Formula & Space group & System & Functional & Remark & Result \\
\hline
CrMo2NbN4 & P3m1, #156 & Sb on the Nb site, 1 of 4 replaced & r2SCAN & - & unit cell dimension a 2.820 Å; c-axis lattice parameter 11.50 Å; mean dopant-site bond length (CN = 6) 2.445 Å; ΔV_atom/V_atom 2.156 % \\
SiO2 & C2/m, #12 & - & r2SCAN & - & unit cell dimension a 10.44 Å; lattice constant b 15.10 Å; c-axis lattice parameter 8.944 Å; interaxial angle β in the conventional cell 105.5 ° \\
Mn7P4 & P-6m2, #187 & - & PBEsol & - & unit cell dimension a 6.787 Å; c-axis lattice parameter 3.152 Å \\
ordered Ga0.4Al0.6N & R3m, #160 & - & r2SCAN & - & unit cell dimension a 3.126 Å; c-axis lattice parameter 38.29 Å \\
ZrFe2Si & Fm-3m & Bi substituting for Si, 1 in 8 & r2SCAN & doubtful & unit cell dimension a 5.949 Å; mean dopant-site bond length (CN = 8) 2.659 Å; ΔV_atom/V_atom 2.967 % \\
Zn2Pd3Pt2 & - & (100)-oriented slab, ~13 Å thick, indexed on the ordered crystal's axes & PBEsol & - & unit cell dimension a 3.913 Å; lattice constant b 5.868 Å; average nearest-neighbor distance 2.615 Å; thickness d from the bottommost to the topmost atom 12.15 Å \\
Ga5Mg2 & I4/mmm, #139 & Cu on the Mg site, 1 of 12 replaced & r2SCAN & - & unit cell dimension a 8.533 Å; c-axis lattice parameter 7.056 Å; mean dopant-site bond length (CN = 10) 2.805 Å; ΔV_atom/V_atom -1.005 % \\
PdBaGeSi2 & I4mm, #107 & Pb on the Ge site, 1 of 5 replaced & r2SCAN & - & unit cell dimension a 4.499 Å; c-axis lattice parameter 10.47 Å; mean dopant-site bond length (CN = 5) 2.902 Å; ΔV_atom/V_atom 2.600 % \\
VAlO4 & F-43m, #216 & P on the O site, 1 of 16 replaced & PBEsol & - & unit cell dimension a 7.826 Å; mean dopant-site bond length (CN = 2) 2.324 Å; ΔV_atom/V_atom -5.128 % \\
BaSe2S & P-421m & - & HSE06 & - & unit cell dimension a 7.177 Å; c-axis lattice parameter 4.352 Å; density 4.849 g/cm^3; average nearest-neighbor distance 2.501 Å; minimum interatomic distance 2.223 Å \\
ordered Sc0.5In0.375Al0.125N & Pmm2, #25 & P on the N site (site 3 of 6), 1 of 16 replaced & r2SCAN & - & unit cell dimension a 3.240 Å; lattice constant b 6.509 Å; c-axis lattice parameter 9.109 Å; mean dopant-site bond length (CN = 6) 2.440 Å; ΔV_atom/V_atom 4.409 % \\
delafossite InCuO2 & R-3m, #166 & Na on the Cu site, 1 of 13 replaced & r2SCAN & - & unit cell dimension a 3.306 Å; c-axis lattice parameter 17.46 Å; mean dopant-site bond length (CN = 2) 2.074 Å; ΔV_atom/V_atom 0.724 % \\
Magnéli phase Ti8O15 & - & N on the O site (site 14 of 15), 1 of 30 replaced & r2SCAN & - & unit cell dimension a 5.531 Å; lattice constant b 7.116 Å; c-axis lattice parameter 13.39 Å; mean dopant-site bond length (CN = 3) 1.901 Å; ΔV_atom/V_atom -0.070 % \\
ordered Cd0.625Zn0.375S0.125Se0.875 & R3m, #160 & - & r2SCAN & - & unit cell dimension a 4.177 Å; c-axis lattice parameter 82.73 Å \\
LaTlSeTe & R3m & - & HSE06 & - & unit cell dimension a 4.534 Å; c-axis lattice parameter 23.81 Å; density 6.461 g/cm^3; average nearest-neighbor distance 3.168 Å; minimum interatomic distance 3.007 Å \\
AlGa2CuSr & I-4m2, #119 & Cd on the Ga site, 1 of 10 replaced & r2SCAN & - & unit cell dimension a 4.295 Å; c-axis lattice parameter 10.89 Å; mean dopant-site bond length (CN = 5) 2.767 Å; ΔV_atom/V_atom 1.976 % \\